Calculated properties

With r2SCAN+rVV10//rev-vdW-DF2, we obtain for the reaction CH3Br* → CH3* + Br* on W(110) (remark: the same calculation in rev-vdW-DF2 missed its lab check) an ETS − EIS, with the adsorbed reactant as initial state of 0.29 eV and an Ea,app (from the gas-phase reactant) of -0.71 eV.
Calculations on the dissociation of cod* into cyclo[CCH2CH2CHCHCH2CH2CH]* and H* on Rh(100) (cod: 1,5-cyclooctadiene) with optB88-vdW//rev-vdW-DF2 (remark: the same calculation in rev-vdW-DF2 missed its lab check) yield an ETS − EIS, with the adsorbed reactant as initial state of 0.53 eV and an Ea,app (from the gas-phase reactant) of -1.75 eV.
With rev-vdW-DF2, we obtain for the reaction Ru(tmm)(CO)3* → Ru(CO)3* + tmm* on Al-terminated RuAl(100) precovered with 16.1 H per nm² (1.61 nm² cell, tmm: trimethylenemethane) (remark: this method missed its lab check on clean surfaces' barriers; DFT didn't follow the whole path) an ETS − EIS, with the adsorbed reactant as initial state of 0.06 eV and an Ea,app (from the gas-phase reactant) of -2.15 eV.
With optB88-vdW//rev-vdW-DF2, we obtain for surface dissociation of adsorbed N2 to 2 adsorbed N atoms on the aluminum-terminated (100) facet of NiAl (remark: the same calculation in rev-vdW-DF2 missed its lab check) an ETS − EIS, with the adsorbed reactant as initial state of 0.81 eV and an Ea,app (from the gas-phase reactant) of -0.27 eV.
With RPBE//rev-vdW-DF2, we obtain for SiFI3(a) → SiI3(a) + F(a) on the Si-terminated (110) face of Mo5Si3 (remark: the path may rise further; only an estimate, as no saddle converged; further bonds break past the saddle; the reactant is unbound in this method, so this means little) an ETS − EIS, with the adsorbed reactant as initial state of 0.06 eV.
Calculations on the reaction Al(CH2CHCH2)(C2H5)* → Al(CH2CHCH2)* + C2H5* on Al-terminated Ni2Al3(10-11) with rev-vdW-DF2 (remark: this method missed its lab check; the saddle has no imaginary mode on a rigid slab; the barrier may be too low, as DFT didn't follow the whole path) yield an ETS − EIS, with the adsorbed reactant as initial state of 0.86 eV.
With optB88-vdW//rev-vdW-DF2, we obtain for CH3CH2I(ads) → C2H5(ads) + I(ads) on Mo(110) at a N(CH3)2 precoverage of 4.5 nm⁻² (surface cell area 1.12 nm²) (remark: the same calculation in rev-vdW-DF2 missed its lab check on clean surfaces' barriers; the program warned about an electronic state; the layer rearranges into a higher form than its reference, and a lower one may exist; the barrier may be too low, as DFT didn't follow the whole path) an ETS − EIS, with the adsorbed reactant as initial state of 0.08 eV.
Calculations on the reaction SiHCl3* → SiHCl2* + Cl* on Ni/Si-terminated NiSi(111) precovered with 8.6 CO per nm² (1.16 nm² cell) with r2SCAN+rVV10//rev-vdW-DF2 (remark: the same calculation in rev-vdW-DF2 missed its lab check on clean surfaces' barriers; the surface itself rearranges; the barrier may be too high, as the path starts above the reactants' lowest state; the layer rearranges into a higher form than its reference, and a lower one may exist; further bonds break past the saddle) yield an ETS − EIS, with the adsorbed reactant as initial state of 2.68 eV.